{"compound": "ReMgO₄", "space_group": "#12", "method": "r²SCAN", "volume [Å³ per atom]": 10.7}
{"compound": "IrScBa₂O₆", "space_group": "#225", "method": "r²SCAN", "largest atomic moment [μB]": 0.82, "magnetisation [T]": 0.17, "size of the spin polarisation at Fermi level [%]": 100, "lead of parallel spins over the best other order [meV per magnetic atom]": 39}
{"compound": "Cu3BI6", "space_group": "P1", "method": "HSE06+D3", "calculated band gap [eV]": 2.12}
{"compound": "Li₄K₂SbAs", "space_group": "#25", "method": "r²SCAN", "net magnetic moment [μB per atom]": 0.00}
{"compound": "AlCrO₄H₂", "space_group": "#156", "method": "r²SCAN+rVV10", "largest atomic moment [μB]": 2.34, "magnetisation [T]": 0.00, "lead of parallel spins over the best other order [meV per magnetic atom]": -44.4}
{"compound": "TiMgO₂", "space_group": "#8", "method": "r²SCANh", "calculated band gap [eV]": 0.55}
{"compound": "Ni₂MgCl₆", "space_group": "#43", "method": "r²SCAN+U", "formation energy [eV per atom]": -1.38}
{"compound": "Ga₄RhNi₃", "space_group": "#146", "method": "r²SCAN", "net magnetic moment [μB per atom]": 0.00}
{"compound": "ZnPtZr", "space_group": "#194", "method": "r²SCAN", "net magnetic moment [μB per atom]": 0.00}
{"compound": "TlMnO3", "space_group": "C2/m", "method": "r²SCAN+U", "net magnetic moment [μB per atom]": 0.00}
{"compound": "Tl₂TeCl₆", "space_group": "#227", "method": "r²SCAN+rVV10", "formation energy [eV per atom]": -0.87}
{"compound": "AlV₃", "space_group": "#225", "system": "double counting: following, kelvin: 600", "method": "PBEsol+DMFT at 600 K", "magnetic ions' share of the states at the poorer edge of the gap by DMFT, taken as 0 if there is no gap or a wide band sets it [%]": 0.0}
{"compound": "Ra2YInO5", "space_group": "P4/nmm", "method": "r²SCAN", "density [g/cm³]": 7.60, "energy above competing phases [meV/atom]": 43, "cohesive energy [eV/atom]": 5.36}
{"compound": "potassium tetrabromomercurate", "space_group": "#55", "method": "r²SCAN+rVV10", "volume [Å³ per atom]": 32.7}
{"compound": "Sc₂RbCl₆", "space_group": "#227", "system": "no spin", "method": "r²SCAN", "formation energy [eV per atom]": -2.25}
{"compound": "MnCrB₂", "space_group": "#38", "method": "r²SCAN", "largest atomic moment [μB]": 2.35, "magnetisation [T]": 0.00, "size of the spin polarisation at Fermi level [%]": 0.0, "lead of parallel spins over the best other order [meV per magnetic atom]": -28}
{"compound": "inverse trirutile Cr2WO6", "space_group": "P42/mnm", "method": "HSE", "net magnetic moment [μB per atom]": 0.00}
{"compound": "AlIr₂Ca₂", "space_group": "#15", "method": "r²SCAN", "volume [Å³ per atom]": 20.8}
{"compound": "Ba2Co2O5", "space_group": "C2/c", "method": "r²SCAN+U", "largest atomic moment [μB]": 2.64, "magnetisation [T]": 0.00, "lead of parallel spins over the best other order [meV per magnetic atom]": -211}
{"compound": "Mn₂RbAsS", "space_group": "#107", "method": "r²SCAN+rVV10", "density [g/cm³]": 4.30, "energy above competing phases [meV/atom]": -28, "cohesive energy [eV/atom]": 3.72}
{"compound": "Fe₃TlK₂O₆", "space_group": "#12", "method": "r²SCAN", "density [g/cm³]": 5.89, "cohesive energy [eV/atom]": 4.34}
{"compound": "Fe₆Li₁₇N₁₂", "space_group": "#23", "method": "r²SCAN", "volume [Å³ per atom]": 9.3}
{"compound": "LuHS", "space_group": "#187", "method": "r²SCAN", "formation energy [eV per atom]": -1.70}
{"compound": "FeRb₃F₆", "space_group": "#225", "method": "DFT (r²SCAN)", "band gap of the r2SCAN run from which G0W0 starts [eV]": 2.74}
{"compound": "VNaTeO₆", "space_group": "#143", "method": "r²SCAN", "net magnetic moment [μB per atom]": 0.00}
{"compound": "Al₂O₂ClF", "space_group": "#11", "method": "r²SCAN+rVV10", "shear modulus [GPa]": 34, "Young's modulus [GPa]": 86}
{"compound": "SnTl₂S₃", "space_group": "#11", "system": "element: Sn", "method": "r²SCAN, calibrated", "isomer shift of ¹¹⁹Sn [mm/s]": 1.18}
{"compound": "BiInAuPdLa", "space_group": "#129", "method": "GGA-PBE", "net magnetic moment [μB per atom]": 0.00}
{"compound": "caesium lithium tungstate", "space_group": "#216", "method": "r²SCAN+rVV10", "volume [Å³ per atom]": 21.1}
{"compound": "magnesium orthosilicate", "space_group": "#227", "method": "HSE", "calculated least direct gap [eV]": 7.00, "observed": "Mg2SiO4 (forsterite, Pnma): band gap = 8.7 eV (300 K, normal-incidence specular reflectance)"}
{"compound": "pyrargyrite (silver thioantimonite)", "method": "r²SCAN", "density [g/cm³]": 5.63, "energy above competing phases [meV/atom]": 9, "cohesive energy [eV/atom]": 3.07, "observed": "density = 5.85 g/cm³"}
{"compound": "MnVO3", "space_group": "P-1", "system": "element: V", "method": "PBEsol+U+V", "mean U by linear response [eV]": 6.41, "mean V to the ligands by linear response [eV]": 1.14, "d share of the valence-band top by PBEsol+U+V [%]": 30}